Calculated properties

- monoclinic Cd1 P1 Sb1 (space group #5), vacancy on the P sublattice (V_P): r2SCAN+rVV10 with HSE06 band edges trap level Et − Ev (1+/0) 0.70 eV, trap depth Ec − Et (1+/0) 0.01 eV
- alpha-MgAgSb, Ag self-interstitial (Ag_i), growth conditions most conducive to defect formation: r2SCAN with HSE06 band edges formation energy at the VBM for charge state +1 0.58 eV, formation energy at the VBM for charge state 0 0.87 eV